With r²SCAN+rVV10, we obtain for Ba2MnS3(001) (space group Pnma) (Ba-terminated, with S beneath, from the bulk band edges) an ionisation energy of 3.87 eV.
With r²SCAN, we obtain for La4Al2O9(011) (space group P2_1/c) (O-terminated, with O and 2 Al beneath, from the bulk band edges) an ionisation energy of 5.77 eV.
Calculations on MgAl2O4(11-20) (space group P3m1) (terminated by a half-occupied layer of AlO2, with MgAlO2 beneath, from the bulk band edges) with r²SCAN yield an ionisation energy of 7.38 eV.
Calculations on the (101) surface of AgGaTe2 (space group I-42d) (ending in Ag over Te, from the bulk band edges) with HSE06 yield an ionisation energy of 5.26 eV.